Simulation summary

We ran PBEsol ΔSCF on r²SCAN geometries on a Ti atom (bonded to 1 O at 2.15 Å, 1 C at 2.15 Å, 1 B at 2.23 Å and 2 Al at 2.78 to 2.88 Å; bonded to the added B; in the electrode's outer plane) at interstitial B (0.6 Å outside the electrode's outer plane) in a stack of m-HfO2(001) between two Ti3AlC(001) contacts (remark: atoms' shifts narrowly missed their lab check; one small model of the interface; the stack's own moments are left out) and found that its Ti 2p3/2 core-electron binding energy (CEBE) from the Fermi level, with one-line calibration to experiment is 454.83 eV, its shift in the titanium 2p binding energy from its average in the interior of the electrode in the structure without the defect is 0.25 eV, its initial-state component of the Ti 2p binding-energy shift, referenced to the average peak position inside the electrode in the defect-free structure is 0.29 eV and its contribution of final-state effects to the titanium 2p XPS shift from the mean peak position inside the electrode of the defect-free system is -0.04 eV.
When a surface Ti atom (bonded to 6 O; 1.4 Å below the adsorbate-free surface's top heavy atom) beside the adsorbed product of the step O-H* + Ti(OEt)4 → O-Ti(OEt)3* + EtOH on hydroxylated anatase TiO2 (001) facet with 4.7 singly coordinated OH groups per nm² (coverage 0.78 per nm²) is calculated with HSE06 ΔSCF on r²SCAN+rVV10 geometries (remark: its lab check passed, but had no case like this; the real surface's full reconstruction is left out; its calibration, in a metal, may not carry over; the product may have lower forms; less sure for a transition metal in a compound), the Ti 2p3/2 binding energy (referenced to the vacuum level of the adsorbate-free surface, calibrated to one measured line) is 463.36 eV.
When a Ti atom (in C4H12O4Ti; bonded to 4 O, and to Cl of the surface) of reacted Ti(OMe)4 (turned into C4H12ClO4Ti (with Cl from the slab, on Si)) on Si(100)-(2×1), with one Cl on each dimer atom (coverage 0.85 per nm²) is calculated with PBEsol ΔSCF on r²SCAN+rVV10 geometries (remark: its lab check passed, but had no case like this; its calibration, in a metal, may not carry over; other products may be lower; less sure, as electrons probably drifted into a level that the hole pulls down; less sure for a transition metal in a compound), the Ti 2p3/2 binding energy (referenced to the vacuum level of the adsorbate-free surface, calibrated to one measured line) is 462.33 eV.
We ran PBEsol ΔSCF on r²SCAN+rVV10 geometries on a surface Ti atom (bonded to 5 N, and to S of the adsorbate; level with the adsorbate-free surface's top heavy atom) beside reacted SOCl2 (split into OS (on Ti) and 2 × Cl (on Ti)) on bare TiN(100) surface (coverage 0.86 per nm²) (remark: its lab check passed, but had no case like this; its calibration, in a metal, may not carry over; other products may be lower) and found that its EB(Ti 2p3/2) (EF = 0, calibrated to one experimental line) is 454.94 eV.